DFT results

the study of a defect in DD-RSH-CAM (in r2SCAN's lattice) gives Mg on the Sc site (Mg_Sc) in ScAgCl₄ (Cmmm, #65) a defect acceptor level above the VBM (DD-RSH-CAM) of 1.04 eV and a DD-RSH-CAM depth of the defect's deepest level from the nearer band edge of 1.04 eV.
a hydrogen-like model (on r2SCAN's band mass) predicts that Sc on Hf's site in NiHf3S6 (P31m) (remark: a hydrogen-like estimate) has a defect acceptor level above the VBM (DD-RSH-CAM) of 0.02 eV and a DD-RSH-CAM depth of the defect's deepest level from the nearer band edge of 0.02 eV.
the study of a defect in DD-RSH-CAM (with r2SCAN+rVV10's lattice and size correction) predicts that an O-site vacancy (V_O) in PdHgO₂ (P2₁/c, #14) has a defect acceptor level above the VBM (DD-RSH-CAM) of 2.08 eV and a distance of the deepest anion-vacancy transition level from the closest band edge in DD-RSH-CAM of 0.82 eV.
the study of a defect in DD-RSH-CAM (with r2SCAN+rVV10's lattice and size correction) predicts that As vacancy in In3AlAs4 (P-43m) has a defect acceptor level above the VBM (DD-RSH-CAM) of 1.01 eV, a distance of the deepest anion-vacancy transition level from the closest band edge in DD-RSH-CAM of 0.13 eV and a DD-RSH-CAM donor ionization energy of 0.13 eV.
the study of a defect in DD-RSH-CAM (with r2SCAN's lattice and size correction) gives N vacancy in wurtzite AlN (P63mc) a defect acceptor level above the VBM (DD-RSH-CAM) of 5.45 eV, a DD-RSH-CAM depth of the defect's deepest level from the nearer band edge of 1.59 eV and a donor ionization energy of the anion vacancy relative to the conduction band edge from DD-RSH-CAM of 1.56 eV.
the study of a defect in DD-RSH-CAM (with r2SCAN's lattice and size correction) gives H at an interstitial site (Hᵢ) in CdAg₂SiSe₂S₂ (C2, #5) a defect acceptor level above the VBM (DD-RSH-CAM) of 1.69 eV, a DD-RSH-CAM depth of the defect's deepest level from the nearer band edge of 0.49 eV, an E_C − E_D of interstitial hydrogen (DD-RSH-CAM) of 0.49 eV and a H⁺ interstitial formation energy for E_F at the top of the valence band (DD-RSH-CAM, chemical potential set by H₂ gas) of 0.20 eV.
the study of a defect in DD-RSH-CAM (with r2SCAN+rVV10's lattice and size correction) predicts that H at an interstitial site (Hᵢ) in Bi₂SrO₄ (C2/m, #12) has a defect acceptor level above the VBM (DD-RSH-CAM) of 4.24 eV, a DD-RSH-CAM depth of the defect's deepest level from the nearer band edge of 0.56 eV, an E_C − E_D of interstitial hydrogen (DD-RSH-CAM) of 0.56 eV and a H⁺ interstitial formation energy for E_F at the top of the valence band (DD-RSH-CAM, chemical potential set by H₂ gas) of -2.88 eV.
the study of a defect in DD-RSH-CAM (with r2SCAN+rVV10's lattice and size correction) gives H at an interstitial site (Hᵢ) in phosphorus sesquisulfide (P₄S₃) (Pnma, #62) a defect acceptor level above the VBM (DD-RSH-CAM) of 2.35 eV, a DD-RSH-CAM depth of the defect's deepest level from the nearer band edge of 1.73 eV, an E_C − E_D of interstitial hydrogen (DD-RSH-CAM) of 1.73 eV and a H⁺ interstitial formation energy for E_F at the top of the valence band (DD-RSH-CAM, chemical potential set by H₂ gas) of -0.29 eV.
the study of a defect in DD-RSH-CAM (with r2SCAN+rVV10's lattice and size correction) gives a Se-site vacancy (V_Se) in GaInAg₂Te₂Se₂ (C2, #5) a defect acceptor level above the VBM (DD-RSH-CAM) of 1.32 eV, a distance of the deepest anion-vacancy transition level from the closest band edge in DD-RSH-CAM of 0.53 eV and a DD-RSH-CAM donor ionization energy of 0.99 eV.
the study of a defect in DD-RSH-CAM (with r2SCAN's lattice and size correction) predicts that N on the O site (N_O) in Sc₅Au₃Ag₂O₁₀ (C2/m, #12) has a defect acceptor level above the VBM (DD-RSH-CAM) of 1.10 eV and a DD-RSH-CAM depth of the defect's deepest level from the nearer band edge of 1.10 eV.
the study of a defect in DD-RSH-CAM (with r2SCAN+rVV10's lattice and size correction) predicts that N on the O site (N_O) in lutetium oxyselenide (Lu₂O₂Se) (P3̄m1, #164) has a defect acceptor level above the VBM (DD-RSH-CAM) of 0.55 eV and a DD-RSH-CAM depth of the defect's deepest level from the nearer band edge of 0.55 eV.
the study of a defect in DD-RSH-CAM (with r2SCAN+rVV10's lattice and size correction) gives H at an interstitial site (Hᵢ) in dimorphite (tetraarsenic trisulfide) (Pnma, #62) a defect acceptor level above the VBM (DD-RSH-CAM) of 1.96 eV, a DD-RSH-CAM depth of the defect's deepest level from the nearer band edge of 1.47 eV, an E_C − E_D of interstitial hydrogen (DD-RSH-CAM) of 1.47 eV and a H⁺ interstitial formation energy for E_F at the top of the valence band (DD-RSH-CAM, chemical potential set by H₂ gas) of 0.13 eV.